{"formula": "rhodium (Rh)", "sg": "Fm-3m, no. 225", "case": "in compression along [100], other stresses relaxed", "xc": "r²SCAN", "remark": "not checked against measurements; in r2SCAN an instability sets in before the peak", "ideal compressive strength (first peak of the true stress) [GPa]": 31.5, "engineering compressive strain at the peak stress [%]": 12, "ratio of the ideal strength to the Young's modulus": 0.095}
{"formula": "β-Si3N4(10-10) slab capped with 4.5 NH2/nm² and 4.5 NH/nm²", "case": "etch step (*N)3Si(NH2) + HF(g) → (*N)3SiF + NH3(g) (HF replacing NH2, with a neighbouring group of the surface as the proton's relay), 1.32 nm² cell", "xc": "HSE06-D3(BJ)//r2SCAN+rVV10", "remark": "not checked against measurements", "adsorption energy before reaction (negative if bound) [eV]": -0.85, "reaction energy (from the separated reactants to the separated products) [eV]": -1.01, "reaction energy (from the separated reactants to the adsorbed products, before desorption) [eV]": -1.39, "desorption energy of the gaseous product [eV]": 0.38}
{"formula": "niobium (Nb)", "sg": "Im-3m, no. 229", "case": "Si_i migration", "xc": "optB86b-vdW on r2SCAN geometries", "remark": "not checked against measurements", "solution energy at the highest saddle (against bulk Si) [eV]": 1.99}
{"formula": "ruthenium (0001) bearing a complete H adlayer in the fcc positions", "case": "N atom (in C6H16N, which has no bond to the surface; bonded to H and 3 C) of reacted NEt3 (turned into C6H16N (with H from the slab, with no bond to the surface)), coverage 0.99 per nm²", "xc": "RPBE ΔSCF on r2SCAN+rVV10 geometries", "remark": "its lab check passed, but had no case like this; other products may be lower; the hole is probably overscreened in this small cell; a charge-transfer final state, so the main line may lie higher", "core-level N 1s binding energy (from the Fermi level, calibrated to one measured line) [eV]": 402.82}
{"formula": "polar o-ZrO2 co-doped with cation-site Ta (6.25%) and anion-site N (3.12%)", "case": "stress-free, one quasi-random Zr30Ta2O62N2 cell", "xc": "HSE06", "mean static permittivity (at fixed strain)": 25.6, "static permittivity along the long axis a (at fixed strain)": 21.2, "static permittivity along b (at fixed strain)": 27.4, "static permittivity along the polar axis c (at fixed strain)": 28.3}
{"formula": "amorphous TiO2 with 4.1 OH per nm²", "case": "reaction C5H13O2Si* + H2O → C5H14O3Si + H* at a full inhibitor layer of trimethoxy(propyl)silane (bound by Si(nPr)(OMe)3 + H* → SiC5H13O2* + CH4O; 2.0 per nm²), 1.46 nm² cell, gas at 10 Pa", "xc": "transition-state theory on rev-vdW-DF2//r2SCAN+rVV10", "remark": "r2SCAN+rVV10 missed its lab check on layers' densities and losses; one patch of a glass that a learned potential made; the loss may only thin the layer; the reference surface relaxed to a lower form", "log10 of the net rate per site in s⁻¹, ignoring competing reactions (150 °C)": -8.7, "log10 of the net rate per site in s⁻¹, ignoring competing reactions (250 °C)": -7.2, "log10 of the net rate per site in s⁻¹, ignoring competing reactions (350 °C)": -6.1, "log10 of the net rate per site in s⁻¹, ignoring competing reactions (450 °C)": -5.3}
{"formula": "a-SiO2 (4.1 OH/nm²)", "case": "C atom (in C7H9O2Si; bonded to 3 H and O) of the adsorbed product of the step O-SiPh(OMe)2* + H2O → O-SiPh(OH)(OMe)* + MeOH (earlier: SiPh(OMe)3 binds at O-H and loses OMe as MeOH), coverage 0.69 per nm²", "xc": "PBEsol ΔSCF on r2SCAN+rVV10 geometries", "remark": "its lab check passed, but had no case like this; one small patch, and a learned potential made the glass; the surface is metastable, as it has a lower form; the product may have lower forms", "core-level C 1s binding energy (from the vacuum level of the adsorbate-free surface, calibrated to one measured line) [eV]": 292.35}
{"formula": "first intermediate in the aqueous cleavage of the Si-O bond of Si(OH)3-OAs(OH)2 (a cluster model of arsenic-doped oxide) by H3PO4", "case": "3 further explicit waters, etchant at 1 mol/L, associative path; at this point: adduct", "xc": "ωB97M-V/SMD//B3LYP-D4", "Si-O Wiberg bond order (bond to the leaving group)": 0.65, "intrinsic atomic orbital charge on the central Si [e]": 1.85, "intrinsic atomic orbital charge on the leaving O [e]": -0.95}
{"formula": "AlH3F(ads) → AlH3(ads) + F(ads) on the W(110) surface", "xc": "rev-vdW-DF2", "remark": "this method missed its lab check", "activation barrier from the adsorbed reactant [eV]": 1.08}
{"formula": "gaseous In(vinyl)3", "case": "name: trivinylindium", "xc": "ωB97M-V//ωB97X-D3(BJ)", "C 2p share of the orbital emptied by vertical ionization [%]": 62, "H 1s share of the orbital emptied by vertical ionization [%]": 16, "In 5p share of the orbital emptied by vertical ionization [%]": 12, "C 2s share of the orbital emptied by vertical ionization [%]": 6, "root-mean-square radius of the orbital emptied by vertical ionization [Å]": 2.2}
{"formula": "the gas-phase ligand exchange RhF6 + AlH(CH3)2 → RhHF5 + Al(CH3)2F", "xc": "CCSD(T)//ωB97X-D3(BJ)", "remark": "not checked against measurements; a large T1 diagnostic; a species has a lower, rearranged form", "reaction enthalpy at 298 K [kJ/mol]": -243.7}
{"formula": "amorphous In-Ga-Zn-O (In:Ga:Zn = 2:1:1)", "case": "In atom (bonded to 6 O; 2.63 Å from the defect) at interstitial H (charge -1; as a hydroxyl; nearest metals In at 2.4 Å, In at 2.6 Å, Zn at 2.6 Å, In at 2.6 Å and In at 3.3 Å)", "xc": "HSE06 on r2SCAN geometries", "remark": "such values missed their lab check, which had only other elements; a learned potential made the glass; it may ionize in a larger cell; metals trap two of the electrons, and in HSE06 such forms are almost never as stable as charge +1", "quadrupole coupling C_Q of ¹¹⁵In [MHz]": 221}